Computed values

EV93 gives a LiRbO(110) slab in Pnma, orthorhombic (9.2 Å thick film) a valence band maximum below the vacuum level of 1.86 eV.

r²SCAN+D3(BJ) gives a sheet of InGa5TeSe5 in Cm (1 layer) (remark: doubtful) a valence band maximum below the vacuum level of 5.88 eV.

r²SCAN+D3(BJ) gives a two-dimensional crystal of ZrS₂Br₂ in P1̄, triclinic (N = 4 layers) (remark: doubtful: the cell may not be fully relaxed) a valence band maximum below the vacuum level of 6.27 eV.

HSE12s predicts that a Bi₃AsSe₃(010) slab in P2₁/m, monoclinic (6.3 Å thick film) has a valence band maximum below the vacuum level of 4.94 eV.

r²SCAN predicts that the (100) surface of Al5P3Sb2 in Imm2 (8.1 Å film) has a valence band maximum below the vacuum level of 5.60 eV.

LDA+U predicts that a two-dimensional crystal of NiSn₂F₆ in P3̄, trigonal (1 layer thick) has a valence band maximum below the vacuum level of 7.15 eV.

HSE gives a cubic ZrCaF₆(001) slab (4.3 Å thick film) a valence band maximum below the vacuum level of 10.40 eV.

WC gives the (110) surface of AuO in I41/a (9.6 Å film) a valence band maximum below the vacuum level of 6.34 eV.

LAK gives a two-dimensional crystal of PbO in Pnma, orthorhombic (N = 2 layers) a valence band maximum below the vacuum level of 4.70 eV.

GGA-PBEsol gives a SnAgCl₃(0001) slab in R3̄, rhombohedral (12.0 Å thick film) a valence band maximum below the vacuum level of 6.48 eV.

r²SCAN gives a MnSb₂O₆(112̄0) slab in P3̄1m, trigonal (10.4 Å thick film) a valence band maximum below the vacuum level of 6.25 eV.

rSCAN gives a two-dimensional crystal of PtSnS₂Se₂ in C2/m, monoclinic (N = 2 layers) a valence band maximum below the vacuum level of 5.97 eV.